{"formula": "CsAuHg", "sg": "#129", "xc": "r2SCANh", "cell volume per atom [Å³/atom]": 35.7}
{"formula": "CaReN3", "sg": "R3c", "xc": "r²SCAN", "cell volume per atom [Å³/atom]": 12.2}
{"formula": "SmHg₂Ga₂", "sg": "#139", "xc": "PBEsol", "cell volume per atom [Å³/atom]": 20.9}
{"formula": "VMnNi₂Sb₂", "sg": "#122", "xc": "r²SCAN", "cell volume per atom [Å³/atom]": 16.9}
{"formula": "CsLi3Hg2S4", "sg": "Cmme", "xc": "r2SCAN+rVV10", "cell volume per atom [Å³/atom]": 22.8}
{"formula": "LiCr₂BO₈", "sg": "#81", "xc": "r²SCAN", "cell volume per atom [Å³/atom]": 14.6}
{"formula": "LiCo3Rh4", "sg": "P-6m2", "xc": "r²SCAN", "cell volume per atom [Å³/atom]": 12.7}
{"formula": "CsAgF₆", "sg": "#148", "xc": "r²SCAN", "cell volume per atom [Å³/atom]": 17.5}